Crystal  Space group  Case  Functional  Remark  Result  lab value
In3Li  I4/mmm  -  WC  -  N(E) within ~0.2 eV of E_F 0.361 states/eV per atom; ⟨v_F⟩ 11.49 10⁵ m/s  -
CuGe2As3  Cc  -  PET-MAD-S 1.6 (machine-learned potential)  -  bulk modulus 65 GPa  -
CaAu  Cmcm  -  PBEsol  doubtful  b 7.954 angstrom  -
zinc selenide  R3m  -  r2SCAN  -  lowest optical-branch frequency at the BZ center (negative for an imaginary mode) 44.36 cm^-1; mean clamped-ion dielectric constant 6.351; direction-averaged n(0) 2.520  ZnSe (F-43m): refractive index = 2.62 (average index); ZnSe (phase not stated): electronic permittivity = 5.9 (optical dielectric constant)
Ga5FeHf  P4/mmm  -2.4% uniaxial strain along [100]  MS-B86bl  -  N(E) within ~0.2 eV of E_F 0.352 states/eV per atom; total energy per atom referenced to zero strain 4.873 meV atom⁻¹; axial stress under uniaxial loading (tensile positive) -4.256 GPa  -
Ga2BN2P  Imm2  +2% uniaxial strain along [001], other dimensions held  r2SCAN  -  calculated E_g 1.53 eV  -
SnMgCa  F-43m  -  PBEsol on HSE06 bands + spin-orbit coupling  -  direction-averaged μ_e at 300 K 208.9 cm² V⁻¹ s⁻¹; isotropically averaged hole mobility (T = 300 K) 25.69 cm² V⁻¹ s⁻¹  -
Y2SbO2  I4/mmm  -  PBEsol  -  N(E) within ~0.2 eV of E_F 0.131 states/eV per atom; Hill shear modulus 38.74 GPa; E_VRH 99.99 GPa; C11 152.9 GPa; C12 69.44 GPa; C13 39.35 GPa  -